First-principles data

[r²SCAN] rhombohedral Sb2(SO4)3 (R-3c), 121Sb Mössbauer resonance: δ(Sb) relative to InSb = -7.56 mm/s, quadrupolar coupling constant at the Sb nucleus = 11.39 mm/s, Vzz at the Sb nucleus = -26.0 ×10²¹ V/m², ηQ(Sb) = 0.00